Simulation summary

ScHf(20-21) surface [P-6m2] by DFT-r2SCAN -> surface energy σ 1.7 J m⁻²
SrPtHg3Te [Cmcm] by DFT-r2SCAN -> V/N 27 Å³/atom
Hf3PbB4 [P-6m2] by DFT-r2SCAN -> net magnetization 0.0 μB/atom
Cd2OF2 [P-3m1] by HSE06+D3 -> formation energy -1.8 eV atom⁻¹
NaAlZr2N4 [Cmcm] by r2SCAN+rVV10 -> density ρ 4.67 g/cm^3, energy relative to the most stable decomposition products 132 meV per atom, cohesive energy 6.03 eV atom⁻¹
Co5Pt4 [Cmcm] by DFT-r2SCAN -> density ρ 15.12 g/cm^3, energy relative to the most stable decomposition products 50 meV per atom, cohesive energy 5.24 eV atom⁻¹, electronic density of states at the Fermi level N(EF) 0.76 per eV per atom
Ni6GeSi2 [P-62m] by DFT-r2SCAN -> net magnetization 0.0 μB/atom
NaLiBi2Te2Se2(0001) surface [R-3m] by r2SCAN+rVV10 (remark: may be polar) -> surface energy σ 0.9 J m⁻²
ilmenite-type MgGeO3 [R-3], Cl in an interstitial position by the study of a defect (r2SCAN, against HSE06's band edges) -> defect formation energy at mid-gap under the most favorable growth conditions 7.70 eV, Cl_i formation energy (EF at midgap, elemental Cl reference) 6.50 eV
antiperovskite Mg3BiN, elements: metals by DFT-r2SCAN -> energy cost of the most favourable interchange of two atoms of different species 5.88 eV
NaTl7U2O10 [P1] by DFT-r2SCAN -> density ρ 8.93 g/cm^3, cohesive energy 4.64 eV atom⁻¹
CuBSe2 [P-4m2] by r2SCAN+rVV10 -> net magnetization 0.0 μB/atom